Computed values

Compound	Case	Functional	Remark	Result
atomic O coadsorbed with 5.3 preadsorbed Br atoms per nm² on Mo(110)	supercell area of 1.12 nm²	rev-vdW-DF2	-	shortest O-Mo distance (adsorbate O, surface Mo) 2.01 Å
CH3OH adsorbed on Si-terminated Mo5Si3(110)	-	rev-vdW-DF2	-	shortest O-Mo distance (adsorbate O, surface Mo) 2.37 Å; internal C-H bond length of the adsorbate 1.10 Å; internal C-O bond length of the adsorbate 1.47 Å; internal O-H bond length of the adsorbate 0.98 Å
MeSO3H adsorbed on bare β-Mo2N(001)	molecularly adsorbed at 0.69 per nm²	vdW-DF2	the surface is metastable, as it has a lower form; at best metastable, as a reacted form is lower in r2SCAN+rVV10	shortest adsorbate–surface O–Mo distance 2.39 Å